Compound; Case; Method; Remark; Result
SiBr4 + Zn(C2H5)2 → SiBr3CH2CH3 + Zn(C2H5)Br TS (ligand exchange, gas phase); singlet path; ωB97X-D3(BJ); -; "absolute frequency of the imaginary mode 191 1/cm; r(Br–Zn) for the extra bond linking the two reactants 2.77 Å; MBO of the extra Br–Zn bond between the two reactants 0.23; r(Si–Zn) for the extra bond linking the two reactants 2.75 Å; MBO of the extra Si–Zn bond between the two reactants 0.13; overall charge on the first reactant's atoms by Hirshfeld (stockholder) partitioning -0.03 e"
an O vacancy near the interface of amorphous SiO2 on amorphous InGaZnO4 (model 2); 6.4 Å into the amorphous InGaZnO4 from interface 2, total charge +1, reaction: H in the O vacancy → the vacancy + H on a nearby anion; hybrid DFT (HSE06); "one path at one site in one model; not checked against measurements"; "E_a (forward) 1.89 eV; reverse barrier 1.48 eV; reaction energy, ΔE 0.42 eV"
clean Co(0001) surface; "reaction Hf(NMe2)4 → C8H23HfN4* + H* (by C-H scission; Hf(NMe2)4 = tetrakis(dimethylamido)hafnium) at a full inhibitor layer of ethanol (bound by EtOH → C2H5O* + ½ H2; 5.4 per nm²), 1.47 nm² cell, gas at 10 Pa"; transition-state theory on optB88-vdW//r²SCAN+rVV10; "not checked against measurements; an unconfirmed saddle; assumes that the H is carried off; the inhibitors move aside, over an unknown barrier; with estimated vibrations"; "log10 of the net turnover frequency in s⁻¹ at 150 °C, neglecting competing reactions -17.8; log10 of the net turnover frequency in s⁻¹ at 250 °C, neglecting competing reactions -15.4; log10 of the net turnover frequency in s⁻¹ at 350 °C, neglecting competing reactions -13.8"
non-crystalline In–Ga–Zn oxide with [In]:[Ga]:[Zn] = 1:3:6; "Zn atom (neighbours O at 1.91, 1.96 and 2.01 Å; H at 1.71 Å; nearest metal Zn at 2.89 Å; 1.71 Å from the defect) at interstitial H (charge -1; as H on metal; nearest metals Zn at 1.7 Å, In at 1.8 Å, In at 2.7 Å, Zn at 3.3 Å and In at 3.4 Å)"; HSE06 ΔSCF on r²SCAN geometries; "not checked against measurements; a learned potential made the glass; usually not the lowest form at this charge; without the cell's charged background, about 0.2 eV higher per unit of positive charge"; Zn 2p chemical shift in binding energy, referenced to the average of all Zn sites in the defect-free film -0.05 eV